First-principles data

| formula | space group | functional | remark | ΔHf [eV atom⁻¹] |
|---|---|---|---|---|
| NbTaY₃La₃O₁₄ | P1 | LDA | doubtful: it includes the strain energy of another functional's geometry | -3.73 |
| TaCu | R-3m | PBE | - | 0.26 |